DFT results

compound, symmetry, method, result
manganese gold telluride MnAuTe4, P2/m, r2SCAN+rVV10, theoretical energy gap including spin-orbit interaction 0.00 eV
Na3Mn2Br8, C2/m, DFT-HSE06, max abs(m) in Mn atomic spheres 4.31 Bohr magnetons